According to r2SCAN meta-GGA, corundum-type Mg4Ta2O9 (+2% (11-20) biaxial strain) has a hole mass (harmonic mean over directions) of 1.250 m_e.

According to GGA-PBEsol, Ca4MgCdP2As2 in Cm (+1% biaxial strain in the (001) plane, other dimensions held) has a hole mass (harmonic mean over directions) of 1.041 m_e, an energy relative to the unstrained cell of 1.807 meV/atom and a mean in-plane stress, positive in tension of 1.307 GPa.

According to MS2, Mg2RuH6 in Fm-3m (remark: doubtful) has a hole mass (harmonic mean over directions) of 9.283 m_e.

At the r²SCAN-L level, Mg5ZnSTe5 in P3m1 shows a hole mass (harmonic mean over directions) of 0.471 m_e.

According to GGA-PBEsol, Ga3BPAs2Sb in P1 has a hole mass (harmonic mean over directions) of 0.127 m_e.

At the DFT-LDA level, C18H10Cl2As2 in P21/c (remark: doubtful) shows a hole mass (harmonic mean over directions) of 4.808 m_e.

At the revTPSS level, strontium lead tin oxide (SrPbSn2O6) in P4/nbm shows a hole mass (harmonic mean over directions) of 1.294 m_e.

At the r2SCAN meta-GGA level, Al4SnGeTe2 in I-4 (+2.4% axial strain along [110] at fixed cross-section) shows a hole mass (harmonic mean over directions) of 0.216 m_e, an energy relative to the unstrained cell of 4.589 meV/atom and a uniaxial stress, positive in tension of 2.148 GPa.

According to HSE06+D3(BJ), C4H9N7 in P21/m (at 6 GPa) (remark: doubtful) has a hole mass (harmonic mean over directions) of 4.432 m_e.

According to GGA-PBEsol, Mg2Zn3Se3Te2 in R3m (under 1 GPa) has a hole mass (harmonic mean over directions) of 0.306 m_e.

At the r2SCAN meta-GGA level, titanium tungsten oxide (TiWO5) in Cm shows a hole mass (harmonic mean over directions) of 2.272 m_e.

According to BEEF-vdW, M'-LuTaO4 in P2/c (-1% (100) biaxial strain) has a hole mass (harmonic mean over directions) of 1.949 m_e.

At the HLE16 level, beta-Li3N in P63/mmc shows a hole mass (harmonic mean over directions) of 1.269 m_e.

At the DFT-LDA level, ordered GeS0.25Se0.75 in Pm (+1% strain applied along the [010] axis) (remark: doubtful: it relaxed to a cell whose proportions differ from the given one's by over 8%) shows a hole mass (harmonic mean over directions) of 0.360 m_e, an energy relative to the unstrained cell of 0.422 meV/atom and a uniaxial stress, positive in tension of 0.625 GPa.

According to r2SCAN meta-GGA, Ag2CdGeS2Se2 in Fmm2 (remark: doubtful) has a hole mass (harmonic mean over directions) of 0.262 m_e.

According to HSE06 hybrid DFT, yttrium fluoride (YF3) in Pmmn (remark: doubtful) has a hole mass (harmonic mean over directions) of 1.764 m_e.

At the DFT-LDA level, SnCl3F3Si in C2/m shows a hole mass (harmonic mean over directions) of 2.176 m_e.

At the MS2 level, strontium magnesium selenide (Sr2MgSe3) in P-3m1 shows a hole mass (harmonic mean over directions) of 0.458 m_e.

According to DFT-LDA, CO2 in R-3c (under 1 GPa) has a hole mass (harmonic mean over directions) of 4.441 m_e.

At the DFT-LDA level, a two-dimensional (2D) nanosheet of AgSb2BiSe6 shows a hole mass (harmonic mean over directions) of 0.160 m_e.

At the r²SCAN+D3(BJ) level, urea phase IV (CH4N2O) (under 1 GPa) shows a hole mass (harmonic mean over directions) of 3.926 m_e.

According to N12, SnGe3Se2Te2 in R3m has a hole mass (harmonic mean over directions) of 0.228 m_e.

According to mBEEF, indium sulfide (InS) in Pnnm (+3% shear, axes [010] and [001]) has a hole mass (harmonic mean over directions) of 0.596 m_e.

At the GGA-PBEsol level, ordered CdSe0.75Te0.25 in Cm shows a hole mass (harmonic mean over directions) of 0.137 m_e.